Simulation summary

When a Te-for-S substitution (site 4 of 6) in Sn₄ZrS₆Se₄ (No. 156) (1 in 18) is calculated with rVV10, the theoretical largest eigenvalue gap in the neighborhood of the Fermi level is 0.458 eV and the theoretical energy separation between the highest filled and lowest empty states is 0.458 eV.
We ran CAM-B3LYP+SOC on ordered Mg₀.₅Cd₀.₅S (No. 59) and found that its theoretical largest eigenvalue gap in the neighborhood of the Fermi level is 4.842 eV and its theoretical energy separation between the highest filled and lowest empty states is 4.842 eV.
When a F-for-O substitution (site 1 of 3) in Cr₂ScRbO₈ (No. 12) (1 in 24) is calculated with HSE06 (remark: doubtful), the theoretical largest eigenvalue gap in the neighborhood of the Fermi level is 2.599 eV.
We ran PBEsol+D3(BJ) on a neutral O interstitial in Al₂MgBa₂As₄ (No. 12) (36-atom cell) and found that its theoretical largest eigenvalue gap in the neighborhood of the Fermi level is 0.542 eV and its theoretical energy separation between the highest filled and lowest empty states is 0.542 eV.
When an Al-for-Zn substitution (site 4 of 5) in Zn₅CdTe₆ (No. 156) (1 in 15) is calculated with HSE06, the theoretical largest eigenvalue gap in the neighborhood of the Fermi level is 1.546 eV and the theoretical energy separation between the highest filled and lowest empty states is 0.000 eV.
When a Sb-for-Ta substitution in tantalum pentoxide (No. 59) (6.25% Sb) is calculated with HSE06, the theoretical largest eigenvalue gap in the neighborhood of the Fermi level is 3.869 eV and the theoretical energy separation between the highest filled and lowest empty states is 3.869 eV. Experiment gives undoped Ta2O5 (phase not stated) a band gap of 4.0 eV (approximate).
When SnCu₂Tl₂Se₄ (No. 42) is calculated with r2SCAN, the theoretical largest eigenvalue gap in the neighborhood of the Fermi level is 0.336 eV and the theoretical energy separation between the highest filled and lowest empty states is 0.336 eV.
When S substituting for Te (site 2 of 5) in In7Te10 (R32) (1 in 20) is calculated with r2SCAN+D4, the theoretical largest eigenvalue gap in the neighborhood of the Fermi level is 1.358 eV and the theoretical energy separation between the highest filled and lowest empty states is 1.358 eV.
When a neutral vacant O site (site 1 of 5) in CrPO₅ (No. 9) (28-atom cell) is calculated with GW (G0W0 from r2SCAN), the theoretical largest eigenvalue gap in the neighborhood of the Fermi level is 1.990 eV and the theoretical energy separation between the highest filled and lowest empty states is 1.990 eV.
When HfTiGe2O8 (P2) is calculated with HSE06, the theoretical largest eigenvalue gap in the neighborhood of the Fermi level is 4.386 eV and the theoretical energy separation between the highest filled and lowest empty states is 4.386 eV.
We ran WC on a neutral Pd vacancy in Cs2PdHgBr6 (I4/mmm) (40-atom cell) and found that its theoretical largest eigenvalue gap in the neighborhood of the Fermi level is 0.533 eV and its theoretical energy separation between the highest filled and lowest empty states is 0.000 eV.
When a neutral Na-on-Cr antisite in CrNaSi₂O₆ pyroxene (40-atom cell) is calculated with DD-r2SCANH (remark: doubtful), the theoretical largest eigenvalue gap in the neighborhood of the Fermi level is 2.724 eV.